First-principles data

We ran PBEsol on HSE06 geometries on a calcium dopant on an aluminum site next to the copper interstitial in alpha-Al$_{2}$O$_{3}$ (charge -1, spin 1/2, about C3 symmetry, nucleus: Cu with 6 O at 2.10 to 2.24 Å and 1 Al at 2.14 Å, part of the defect, 2.14 Å from the atom with the most spin) (remark: this charge is never the stable one) and found that its spin-up minus spin-down electron count in the atom's Voronoi cell is 0.193 electrons.
When germanium at a substitutional site next to oxygen at a substitutional site in C in Fd$\bar{3}$m (charge -1, spin 1/2, about C1 symmetry, nucleus: O with 1 C at 1.31 Å and 1 Ge at 1.71 Å, part of the defect, 1.88 Å from the atom with the most spin) is calculated with r²SCAN on HSE06 geometries, the spin-up minus spin-down electron count in the atom's Voronoi cell is 0.091 electrons.
When a lanthanum dopant on a hafnium site next to a tungsten dopant on a hafnium site in monoclinic HfO$_{2}$ in P2$_{1}$/c (charge -2, spin 3/2, about C1 symmetry, nucleus: W with 6 O at 2.03 to 2.20 Å, part of the defect and with the most spin) is calculated with PBEsol on HSE06 geometries, the spin-up minus spin-down electron count in the atom's Voronoi cell is 2.033 electrons.
We ran PBEsol on HSE06 geometries on a rhenium dopant on a silicon site in zinc blende Si$_{0.5}$Ge$_{0.5}$ (an ordered alloy, charge +1, spin 1, about Td symmetry, nucleus: Re with 4 Ge at 2.46 Å, part of the defect and with the most spin) (remark: another electronic state than HSE06's; not a gapped ground state in this method) and found that its spin-up minus spin-down electron count in the atom's Voronoi cell is 0.804 electrons.
We ran PBEsol on HSE06 geometries on a selenium dopant on an oxygen site in β-Ga$_{2}$O$_{3}$ (charge +3, spin 1/2, on the O site with 3 Ga at a mean 1.91 Å, about C1 symmetry, nucleus: Ga with 4 O at 1.81 to 1.89 Å, 3.1 Å from the atom with the most spin) (remark: this charge is never the stable one) and found that its spin-up minus spin-down electron count in the atom's Voronoi cell is 0.000 electrons.
We ran r²SCAN on HSE06 geometries on Ga on P's site in zinc-blende InP in F-43m (charge +3, spin 1/2, about Cs symmetry, nucleus: In with 3 P at 2.51 to 2.56 Å and 1 Ga at 2.78 Å, 2.78 Å from the atom with the most spin, mean of 2 alike) (remark: this charge is never the stable one) and found that its spin-up minus spin-down electron count in the atom's Voronoi cell is 0.129 electrons.
When Sn on Si's site next to interstitial Cu in alpha-quartz SiO2 in P3221 (charge +2, spin 1/2, about C1 symmetry, nucleus: Cu with 4 O at 1.87 to 2.22 Å, part of the defect and with the most spin) is calculated with HSE06, the spin-up minus spin-down electron count in the atom's Voronoi cell is 0.782 electrons, the s-projected spin magnetization within the atom's PAW sphere is 0.021 electrons, the p-projected spin magnetization within the atom's PAW sphere is -0.001 electrons and the d-orbital spin population in the atom's PAW sphere is 0.763 electrons.
When an aluminum dopant on a lanthanum site next to a fluorine dopant on an oxygen site in hexagonal La$_{2}$O$_{3}$ (charge 0, spin 1/2, on the O site with 6 La at a mean 2.73 Å, about C1 symmetry, nucleus: F with 5 La at 2.56 to 2.91 Å and 1 O at 2.94 Å, part of the defect, 2.72 Å from the atom with the most spin) is calculated with PBEsol on HSE06 geometries (remark: the cell is far too small for this state), the spin-up minus spin-down electron count in the atom's Voronoi cell is 0.002 electrons.
When a silicon dopant on a boron site in h-BN (at the measured lattice, charge 0, spin 1/2, about C3v symmetry, nucleus: Si with 3 N at 1.69 Å, part of the defect and with the most spin) is calculated with DD-PBE0 on HSE06 geometries, the spin-up minus spin-down electron count in the atom's Voronoi cell is 0.582 electrons.
When Ta on Si's site in 4H-SiC in P63mc (4H polytype, charge -1, spin 1, on the quasi-cubic site of Si, about C3v symmetry, nucleus: Si with 4 C at 1.83 to 1.90 Å, 3.14 Å from the atom with the most spin, mean of 6 alike) is calculated with r²SCAN on HSE06 geometries, the spin-up minus spin-down electron count in the atom's Voronoi cell is 0.023 electrons.
We ran PBEsol on HSE06 geometries on zinc at a substitutional site next to the chromium interstitial in Si (charge -1, spin 5/2, about C3v symmetry, nucleus: Si with 4 Si at 2.36 Å, 4.59 Å from the atom with the most spin, mean of 3 alike) and found that its spin-up minus spin-down electron count in the atom's Voronoi cell is 0.013 electrons.
When a tungsten dopant on a titanium site in tetragonal SrTiO$_{3}$ (charge +1, spin 1/2, about C1 symmetry, nucleus: W with 6 O at 1.88 to 1.97 Å, part of the defect and with the most spin) is calculated with PBEsol on HSE06 geometries (remark: some of the distortion may be the host's own), the spin-up minus spin-down electron count in the atom's Voronoi cell is 0.200 electrons.